Calculated properties

Q: What does DFT (r2SCAN) give for an O atom (bonded to 1 In and 3 Zn; 3.18 Å from the defect) at interstitial H (charge +1; as a hydroxyl; nearest metals Zn at 2.3 Å, Zn at 2.5 Å, In at 2.7 Å, In at 2.7 Å and In at 2.7 Å) in amorphous In-Zn-O with In:Zn = 1:2 (remark: not checked against measurements; a learned potential made the glass; without the cell's charged background, about 0.2 eV higher per unit of positive charge; with the core hole its sign may differ)?
A: The initial-state O 1s binding-energy shift (relative to its element's mean in the defect-free film) is 0.06 eV and the initial-state O 1s binding-energy shift (relative to the same atom without the defect) is 0.12 eV.

Task: estimate the hybrid DFT (HSE06) result for a freestanding 2H-phase WSe2 monolayer with one Se atom replaced by F under 2% in-plane biaxial compression (remark: not checked against measurements).
Answer: formation energy when neutral (from F2 gas and solid Se) -0.31 eV

Task: estimate the r²SCAN+rVV10 result for adsorbed SiHCl3 on bare Al(111) (molecular adsorption, coverage 0.91 nm⁻²) (remark: partly dissociated, with a bond stretched by over 18%; at best metastable, as a reacted form is lower in r2SCAN+rVV10; some Bader basins are ill defined).
Answer: net Bader charge on the adsorbate -1.66 e

Q: What does hybrid DFT (HSE06) give for P on Si's site next to a vacancy of Si in zinc-blende SiGe (F-43m) (an ordered alloy, net spin 1 μB at charge -2 and 0 μB at charge -3) (remark: the same atoms are lower as another defect; such energies were too low in their lab check)?
A: The vertical photoionization energy (electron release from charge -3) is 0.17 eV and the vertical emission energy if radiative (hole capture at charge -3) is 0.92 eV.

Q: What does hybrid DFT (HSE06) give for a N-on-O substitution adjacent to a Sn-on-Ga substitution in β-gallium sesquioxide (C2/m, monoclinic) (charge +1, spin 1/2, on the Ga site with 6 O at a mean 2.00 Å and the O site with 3 Ga at a mean 1.87 Å, about Cs symmetry, nucleus: Sn with 5 O at 2.03 to 2.11 Å and 1 N at 2.05 Å, part of the defect, 2.05 Å from the atom with the most spin) (remark: the isotropic part lacks core polarization)?
A: The isotropic ¹¹⁹Sn hyperfine coupling a is 340 MHz and the axial ¹¹⁹Sn hyperfine coupling b (A∥ = a + 2b) is 10.1 MHz.

Q: What does DFT (r2SCAN) give for an O atom (bonded to 2 Ga and 2 Zn; 2.66 Å from the defect) at an O vacancy (charge +2; the missing O was bonded to 2 Ga and 2 Zn; nearest metals Ga at 2.1 Å, Ga at 2.3 Å, Zn at 2.4 Å, Zn at 2.7 Å and Ga at 3.6 Å) in amorphous Ga-Zn oxide (Ga:Zn = 2:1) (remark: such values missed their lab check; a learned potential made the glass)?
A: The quadrupole coupling C_Q of ¹⁷O is -4.00 MHz and the field-gradient asymmetry η is 0.46.

Task: estimate the DFT (r2SCAN) result for a Ga atom (bonded to 4 O; 3.91 Å from the defect) at interstitial H (charge +1; as a hydroxyl; nearest metals Ga at 2.4 Å, Zn at 2.6 Å, Zn at 2.6 Å, Ga at 2.8 Å and Zn at 3.1 Å) in amorphous In-Ga-Zn oxide (In:Ga:Zn = 1:3:6) (remark: not checked against measurements; a learned potential made the glass; without the cell's charged background, about 0.2 eV higher per unit of positive charge; with the core hole its sign may differ).
Answer: initial-state Ga 1s binding-energy shift (relative to its element's mean in the defect-free film) 0.36 eV and initial-state Ga 1s binding-energy shift (relative to the same atom without the defect) 0.10 eV

Task: estimate the transition-state theory on PBEsol result for an isolated In adatom on Rh(110) (remark: the same calculation in r2SCAN+rVV10 missed its lab check on barriers).
Answer: rate per path of hopping in the second easiest direction (25 °C) 1.5e-06 s⁻¹, rate per path of hopping in the second easiest direction (100 °C) 0.0072 s⁻¹, rate per path of hopping in the second easiest direction (250 °C) 110 s⁻¹ and rate per path of hopping in the second easiest direction (400 °C) 24000 s⁻¹

Q: What does DFT (PBEsol) give for an anatase-phase TiO2/SiO2 superlattice with (100) interfaces (3 and 1 cation planes in turn, stress-free, space group Pmma, the ideal anatase cell's axes, single domain at 0 K and fixed strain) (remark: the same calculation in r2SCAN+rVV10 missed its lab check)?
A: The mean static permittivity is 31.3, the static permittivity normal to the layers is 32.2, the static permittivity along a is 32.2, the static permittivity along b is 40.5 and the static permittivity along c is 21.2.

Q: What does ωB97X-D3(BJ) give for gaseous Rh(C2H5)(EtCp)I(CO)?
A: The dipole moment is 5.19 D.

Q: What does r²SCAN-D4/SMD//B3LYP-D4 with no outer waters give for the aqueous equilibrium [Fe(H2O)6]²⁺ + Br⁻ ⇌ [FeBr(H2O)5]⁺ + H2O (remark: the same calculation in ωB97M-V/SMD missed its lab check; the method's mean absolute error on like measurements is 10.1 log units)?
A: The log10 of the binding constant at 25 °C is 6.9.

Q: What does r²SCAN+rVV10 give for the band of the rock of CH3 bonded to Ga (the 2nd highest in wavenumber of 3 such; 2 modes per cell) at the reacting site after the step Ga(CH3)3(g) → Ga(CH3)2* + CH3* (at two bonded surface atoms (bare Si and bare Si)) on H/Si(110) (H-capped everywhere but the reacting site) (A_cell = 1.3 nm²) (remark: the product may have lower forms)?
A: The harmonic wavenumber of the band's lowest mode is 690 cm-1 and the harmonic wavenumber of the band's highest mode is 694 cm-1.